Computed values

[r2SCAN+rVV10 with HSE06 band edges] cubic K3OI(100) on a trigonal CaCd2As2(0001) substrate: VBO (K3OI − CaCd2As2) = -1.45 eV, CBO (K3OI − CaCd2As2) = 0.00419 eV
[r2SCAN+rVV10 with HSE06 band edges] I-42d ZnSnP2(110) on P-4m2 AlInP2(100) [zincblende (110)]: VBO (ZnSnP2 − AlInP2) = 0.312 eV, CBO (ZnSnP2 − AlInP2) = -0.158 eV
[r2SCAN+rVV10 with HSE06 band edges] cubic Rb2S(111) on a cubic TlCl(110) substrate, lattice match 2: VBO (Rb2S − TlCl) = 0.581 eV, CBO (Rb2S − TlCl) = 1.28 eV
[r2SCAN+rVV10 with HSE06 band edges] orthorhombic KAs(010) on a rhombohedral NaLuS2(0001) substrate, lattice match 2: VBO (KAs − NaLuS2) = 2.28 eV, CBO (KAs − NaLuS2) = 0.378 eV
[r2SCAN+rVV10 with HSE06 band edges] cubic GaSb(100) on a cubic PbTiO3(100) substrate: VBO (GaSb − PbTiO3) = 2.69 eV, CBO (GaSb − PbTiO3) = 0.599 eV
[r2SCAN+rVV10 with HSE06 band edges] orthorhombic Ta3N5(001) on a cubic InAs(110) substrate: VBO (Ta3N5 − InAs) = -1.02 eV, CBO (Ta3N5 − InAs) = 0.926 eV
[r2SCAN+rVV10 with HSE06 band edges] P63mc CdSe(10-10) on P43212 Y2Ge2O7(100): VBO (CdSe − Y2Ge2O7) = 3.21 eV, CBO (CdSe − Y2Ge2O7) = -1.16 eV
[r2SCAN+rVV10 with HSE06 band edges] tetragonal Cs2HgO2(001) on a cubic GaSb(100) substrate: VBO (Cs2HgO2 − GaSb) = -3.13 eV, CBO (Cs2HgO2 − GaSb) = -0.337 eV
[r2SCAN+rVV10 with HSE06 band edges] Cmce KO(110) on Fm-3m NaCl(100): VBO (KO − NaCl) = 2.82 eV, CBO (KO − NaCl) = 0.371 eV
[r2SCAN+rVV10 with HSE06 band edges] hexagonal MoTe2(0001) on a cubic Cs2PbCl6(111) substrate: VBO (MoTe2 − Cs2PbCl6) = 1.73 eV, CBO (MoTe2 − Cs2PbCl6) = 0.518 eV
[r2SCAN+rVV10 with HSE06 band edges] rhombohedral IrF3(10-11) on a tetragonal HfGeO4(001) substrate: VBO (IrF3 − HfGeO4) = 1.81 eV, CBO (IrF3 − HfGeO4) = -1.20 eV
[r2SCAN+rVV10 with HSE06 band edges] orthorhombic Sr3Sn2O7(100) on a cubic SrTiO3(110) substrate, lattice match 3: VBO (Sr3Sn2O7 − SrTiO3) = -0.858 eV, CBO (Sr3Sn2O7 − SrTiO3) = -0.0635 eV